First-principles data

* wurtzite Al0.75Sc0.25N with 8.33% of the anions replaced by P, cell and ions relaxed to zero stress, single Al36Sc12P4N44 SQS cell: hybrid DFT (HSE06) (remark: not checked against measurements) lattice constant a 3.291 Å, lattice constant c 5.036 Å
* bulk tetragonal WSi2, free of mechanical stress: r2SCAN+rVV10 (remark: not checked against measurements) lattice constant a 3.205 Å, lattice constant c 7.793 Å